{"compound": "Ge₂Si₂TiV", "space_group": "No. 22", "system": "with the lattice vectors of TiTaGe₂Si₂", "method": "DFT-PBEsol", "density of states N(E) averaged over approximately EF ± 0.2 eV [states/eV per atom]": 0.389}
{"compound": "NbWSe2Te2", "space_group": "P3m1", "method": "r²SCAN+rVV10", "density of states N(E) averaged over approximately EF ± 0.2 eV [states/eV per atom]": 0.530}
{"compound": "C₂NbSn", "space_group": "No. 160", "method": "DFT-PBEsol", "density of states N(E) averaged over approximately EF ± 0.2 eV [states/eV per atom]": 0.377, "average electron speed at the Fermi level [10⁵ m/s]": 4.360, "direction-averaged ωp [eV]": 3.821, "ab-plane unscreened plasma frequency [eV]": 3.392, "Drude plasma energy ħω_p along the c axis [eV]": 4.561, "⟨ρλ⟩ (orientational average) [10⁻¹⁶ Ω m²]": 17.99}
{"compound": "Al₂PtRh", "space_group": "No. 123", "system": "under 12 GPa", "method": "DFT-PBE", "density of states N(E) averaged over approximately EF ± 0.2 eV [states/eV per atom]": 0.388}
{"compound": "rutile vanadium dioxide", "space_group": "No. 136", "system": "(001) in-plane biaxial strain of -2.4%", "method": "WC", "density of states N(E) averaged over approximately EF ± 0.2 eV [states/eV per atom]": 0.539, "spin polarization around the Fermi energy [%]": 99.59, "maximum atom-resolved spin moment [μB]": 1.032}
{"compound": "C₂NbTa", "space_group": "No. 123", "system": "under 2.5 GPa", "method": "DFT-PBEsol", "density of states N(E) averaged over approximately EF ± 0.2 eV [states/eV per atom]": 0.329, "average electron speed at the Fermi level [10⁵ m/s]": 8.713}
{"compound": "niobium", "space_group": "No. 229", "method": "DFT-PBE", "density of states N(E) averaged over approximately EF ± 0.2 eV [states/eV per atom]": 1.547, "average electron speed at the Fermi level [10⁵ m/s]": 5.512, "structural energy difference ΔE relative to the fcc phase [meV atom⁻¹]": -321.0}
{"compound": "AuIn₂Ni₃", "space_group": "No. 187", "method": "revPBE", "density of states N(E) averaged over approximately EF ± 0.2 eV [states/eV per atom]": 0.574}
{"compound": "HNiSnSr", "space_group": "No. 129", "system": "(100) in-plane biaxial strain of -1.2%", "method": "vdW-DF2", "density of states N(E) averaged over approximately EF ± 0.2 eV [states/eV per atom]": 0.343}
{"compound": "Ta2W2CN3", "space_group": "P3m1", "method": "optB88-vdW", "density of states N(E) averaged over approximately EF ± 0.2 eV [states/eV per atom]": 0.250}
{"compound": "MoNRu", "space_group": "No. 119", "method": "optB88-vdW", "density of states N(E) averaged over approximately EF ± 0.2 eV [states/eV per atom]": 0.836}
{"compound": "Ag₂F₅Li₃", "space_group": "No. 139", "system": "under 6 GPa", "method": "DFT (LDA)", "remark": "doubtful", "density of states N(E) averaged over approximately EF ± 0.2 eV [states/eV per atom]": 0.223}